First-principles data

formula	space group	case	theory	result
CaZnAl	-	thin (100)-oriented layer, about 9 Å thick (on the ordered crystal's own axes)	DFT-PBEsol	density of electronic states g(E) within roughly 0.2 eV on either side of the Fermi level 0.653 states/eV per atom
tetragonal Mn₂AlSi	P4/mmm, no. 123	-	r2SCAN+rVV10	density of electronic states g(E) within roughly 0.2 eV on either side of the Fermi level 0.708 states/eV per atom; average electron speed at the Fermi level 3.021 10⁵ m/s; DOS spin polarization near EF -82.16 %; highest spin moment of any atom 1.425 μ_B